Calculated properties

Compound & Symmetry & System & Theory & Result \\
\hline
delafossite CuAlO$_{2}$ & R$\bar{3}$m, no. 166 & Cr at the Al position, substitution level 1/16 & HSE06 & lattice parameter a 2.863 Å; unit cell dimension c 16.93 Å; average of the 6 shortest interatomic distances from the doping site 1.973 Å; change in cell volume per atom 0.620 % \\
trigonal Al$_{6}$AsN$_{5}$ & P31m, no. 157 & - & PBEsol & static k value 11.5 \\